DFT results

CrTi₃S₆ [R3̄] by r2SCAN meta-GGA => principal EFG component Vzz at the Cr site -1.11 ×10²¹ V/m², quadrupole asymmetry parameter for chromium 0.00, absolute value of the nuclear quadrupole coupling constant of chromium 4.03 MHz, position of the highest-frequency peak in the chromium NQR spectrum 2.02 MHz, principal EFG component Vzz at the S site 2.89 ×10²¹ V/m², quadrupole asymmetry parameter for sulfur 0.59
Sc8AsTe4Se3 [R-3m] by r2SCAN meta-GGA => principal EFG component Vzz at the As site -0.32 ×10²¹ V/m², quadrupole asymmetry parameter for arsenic 0.00, absolute value of the nuclear quadrupole coupling constant of arsenic 2.44 MHz, position of the highest-frequency peak in the arsenic NQR spectrum 1.22 MHz, principal EFG component Vzz at the Se site -2.00 ×10²¹ V/m², quadrupole asymmetry parameter for selenium 0.33
PdIn₆Sb₂ [P6̄2m] by r²SCAN+rVV10 => principal EFG component Vzz at the Pd site 2.32 ×10²¹ V/m², quadrupole asymmetry parameter for palladium 0.00, absolute value of the nuclear quadrupole coupling constant of palladium 37.0 MHz, position of the highest-frequency peak in the palladium NQR spectrum 11.1 MHz, principal EFG component Vzz at the Sb site -8.72 ×10²¹ V/m², quadrupole asymmetry parameter for antimony 0.00
CaLa2ZnN [P4/mmm] by r²SCAN+rVV10 => principal EFG component Vzz at the N site 1.50 ×10²¹ V/m², quadrupole asymmetry parameter for nitrogen 0.00, absolute value of the nuclear quadrupole coupling constant of nitrogen 0.743 MHz, position of the highest-frequency peak in the nitrogen NQR spectrum 0.557 MHz